Formula; Method; Remark; Migration barrier of the pair of substitutional Sb and a vacancy on Ir sites (along [001]) [eV]; Migration barrier of the pair of substitutional Sb and a vacancy on Ir sites (along [1-20]) [eV]; Migration barrier of the Sb interstitial or interstitialcy (along [001]) [eV]; Migration barrier of the Sb interstitial or interstitialcy (along [1-20]) [eV]
antimony diffusion along the Σ5 (210)[001] symmetric tilt grain boundary in fcc iridium; DFT-PBEsol; the same calculation in r2SCAN missed its lab check; 2.41; 2.90; 1.48; 2.21